Computed values

crystal, symmetry, system, measured, method, remark, result
FrGaO2, I-42d, -3.6% biaxial strain in the (001) plane, -, PBEsol, -, "energy relative to the unstrained cell 12.13 meV/atom; mean in-plane stress, positive in tension -2.892 GPa"
Ta2Al, I4/mmm, -, "Ta2Al (P42/mnm): formation enthalpy = -34.2 kJ/mol, or -0.118 eV/atom (298 K, Knudsen effusion mass spectrometry)", HSE06, -, energy of formation -0.17 eV per atom
cubic perovskite strontium ferrate(IV), -, -, -, HSE12, -, volume 11.2 Å³ per atom
Cu2HgZrSe2Te2, Fmm2, +1% biaxial strain in the (100) plane, -, MS0, -, volume 27.1 Å³ per atom
VCoGe, P63/mmc, -2.4% biaxial strain in the (0001) plane, -, PBEsol, -, volume 11.8 Å³ per atom
copper(III) fluoride, C2/m, ε_biax = -2.4% in the (001) plane, -, r2SCAN+SOC, -, "largest spin moment on one atom 1.127 μB; largest orbital moment on one atom, in size 0.067 μB"
PbZn3SSe3, Cm, on the lattice of HgZn3SSe3, -, PBEsol, -, calculated smallest direct gap 1.612 eV
Sb4S3SeTe2, R3m, -, -, HSE06+D3(BJ), -, volume 25.6 Å³ per atom
Ba3SrN4Cl2, P1, -, -, PBEsol, -, density of states within about 0.4 eV of the Fermi level 0.387 states/eV per atom; shear modulus (Hill average) 21.94 GPa; Young's modulus (Hill average) 56.48 GPa; highest zone-centre vibration of the computed cell 1311 cm⁻¹; energy of mixing from Sr2N2Cl and Ba2N2Cl in the C2/c structure 6.270 meV/atom; Poisson's ratio (Hill average) 0.287
gallium vanadate, I-4, -, -, r2SCAN, -, bulk modulus 9 GPa
Pb2TeBrCl, C2/m, -, -, r2SCAN+rVV10, -, mean electron mass 0.25 electron masses
Pb4SSe2Te, P4/mmm, -, -, LDA, -, elastic constant C44 16.72 GPa; Poisson's ratio (Hill average) 0.265; longitudinal speed of sound in a polycrystal 3.408 km/s; transverse speed of sound in a polycrystal 1.928 km/s; elastic Debye temperature 210.9 K
NiAs-type scandium monotelluride, P63/mmc, -, -, PET-MAD-S 1.6 (machine-learned potential), -, volume 25.8 Å³ per atom
Sr2RuH6, Fm-3m, ε_biax = +1% in the (001) plane, -, r2SCAN+D3(BJ)-ATM, without LO-TO splitting, top optical phonon 1789 cm⁻¹
In4AlGaN6, Pm, "uniaxial [100] strain of +2%, laterally clamped", -, GFN1-xTB (tight binding), -, "energy relative to the unstrained cell 2.523 meV/atom; uniaxial stress, positive in tension 2.573 GPa"
BaCa2C3N6, C2/m, -, -, PBEsol, -, energy of formation -0.92 eV per atom
SrCo2Al9, P6/mmm, -, -, PBEsol, without LO-TO splitting, top optical phonon 472 cm⁻¹
InGa2AlAs4, Cm, -, -, r2SCAN+rVV10, -, calculated smallest direct gap 0.929 eV
OsO4, I-42m, at 8 GPa, -, HSE06+D3, without LO-TO splitting, top optical phonon 1082 cm⁻¹
YMoSi, P4/nmm, -, -, r2SCAN+rVV10, -, volume 19.3 Å³ per atom
LaTaNbRu3, I4/mmm, -, -, HSE06, -, volume 17.8 Å³ per atom
CsRbTlInTe2, Pm, -, -, PBEsol, -, energy of formation -0.58 eV per atom
Rh10SnPb, C2/m, "ε_[100] = +2%, uniaxial", -, r2SCAN, -, longest distance from Rh to its first shell of neighbours 2.827 Å; mean transverse strain -0.701 %
NaK3S2, P-4m2, -, -, PBEsol, -, volume 30.3 Å³ per atom